At the LDA level, Ti3N4 (titanium(IV) nitride) (Pnma) (remark: doubtful: it includes the strain energy of another functional's geometry) shows a formation energy of -1.72 eV per atom.
At the LDA level, Cd3TeSe2 (C2) (remark: doubtful: it includes the strain energy of another functional's geometry) shows a formation energy of -0.38 eV per atom.
At the r2SCAN+rVV10 level, Ge2Si2C (Cm) shows a formation energy of 0.26 eV per atom.
At the LAK level, CsRbMgCrH6 (P3m1) shows a formation energy of -0.27 eV per atom.
At the r²SCAN level, Zn3STe2 (Imm2) shows a formation energy of -0.67 eV per atom.
According to r2SCAN+D3(BJ), alpha-sodium monouranate has a formation energy of -2.84 eV per atom. In the lab, Na2UO4 (Pbam) shows a formation enthalpy of -1897.7 kJ/mol (α, 298.15 K, solution calorimetry).
At the PET-OMat-S (machine-learned potential) level, SrSnS2 (Cm) shows a formation energy of -1.30 eV per atom.
According to HSE, ScNi4Au (F-43m) has a formation energy of -0.32 eV per atom.
At the LDA level, MgPbSnS3 (P3m1) (remark: doubtful: it includes the strain energy of another functional's geometry) shows a formation energy of -0.85 eV per atom.
According to r²SCAN, LaCu2P2 (I4/mmm) has a formation energy of -0.84 eV per atom.
According to r²SCAN, CuSbSe (Pmn2_1) has a formation energy of -0.11 eV per atom.
At the GGA-PBEsol level, ordered CsRb2Au3Sb1.5As0.5 (Pm) shows a formation energy of -0.45 eV per atom.
At the LDA level, BiSbAs2Se2 (C2/m) (remark: doubtful: it includes the strain energy of another functional's geometry) shows a formation energy of -0.09 eV per atom.
At the PET-OMat-S (machine-learned potential) level, Fe4Co5 (I4/mmm) shows a formation energy of -0.02 eV per atom.
At the MACE-MPA-0 (machine-learned potential) level, CuAs2Se (P3m1) (remark: doubtful: it includes the strain energy of another functional's geometry) shows a formation energy of -0.02 eV per atom.
According to HSE, TaCrP (P-62m) (remark: doubtful: it includes the strain energy of another functional's geometry) has a formation energy of -0.46 eV per atom.
According to LDA, HfZrVS6 (Cm) (remark: doubtful: it includes the strain energy of another functional's geometry) has a formation energy of -1.51 eV per atom.
At the SOGGA level, ordered CoPtNi2Si0.5Ge1.5 (I4mm) (remark: doubtful: it includes the strain energy of another functional's geometry) shows a formation energy of -0.40 eV per atom.
At the AM05 level, La4CoBiSb (Amm2) shows a formation energy of -0.66 eV per atom.
At the r2SCAN-L level, Y3CuAl3Ge2 (P-62m) (remark: doubtful: it includes the strain energy of another functional's geometry) shows a formation energy of -0.69 eV per atom.
At the PET-OMat-S+D3(BJ) (machine-learned potential) level, AuAlS2 (Ibam) shows a formation energy of -0.75 eV per atom.
According to HSE, In2PAs (Cm) has a formation energy of -0.34 eV per atom.
At the MACE-MPA-0 (machine-learned potential) level, MnNi3Se6 (R-3) shows a formation energy of -0.34 eV per atom.
According to r²SCAN, Ba2Rh2Zn (R-3m) has a formation energy of -0.34 eV per atom.
At the r²SCAN level, Ta3Mo3C4 (P4mm) shows a formation energy of -0.38 eV per atom.
According to HSE, YCoSi (P4/nmm) (remark: doubtful: it includes the strain energy of another functional's geometry) has a formation energy of -0.67 eV per atom.
According to GGA-PBEsol, NiAs-type aluminum phosphide (P6_3/mmc) has a formation energy of -0.40 eV per atom. As measured, AlP (F-43m) has a formation enthalpy of -166.5 kJ/mol (single crystal, 298 K).
According to r²SCAN, Ti3MnO8 (Cm) has a formation energy of -2.96 eV per atom.
At the r2SCAN+D3(BJ) level, pseudobrookite-type Sc2TiO5 shows a formation energy of -3.69 eV per atom.
According to PET-OMAD-S+D3(BJ) (machine-learned potential), RbLi2InCl6 (R-3) has a formation energy of -1.72 eV per atom.
According to LDA, Ti3Ir2Ge3 (P-62m) (remark: doubtful: it includes the strain energy of another functional's geometry) has a formation energy of -0.69 eV per atom.
At the PET-MAD-S 1.6 (machine-learned potential) level, Cu2SiTe4 (I-42m) shows a formation energy of -0.06 eV per atom.